Simulation summary

PbCuTe₂O₇ (Pbcm, no. 57)
functional: r2SCAN shifted to the HSE06 gap
photon energy hν at the 1 per micron onset of direct absorption: 3.55 eV
calculated E_onset − E_g: 0.06 eV
photon energy hν at the 10 per micron onset of direct absorption: 3.63 eV
optical absorption coefficient for vertical transitions at a wavelength of 589 nm: 0.00 per μm
maximum theoretical PV efficiency for a 0.5-micrometer-thick absorber (direct absorption only): 1.0 %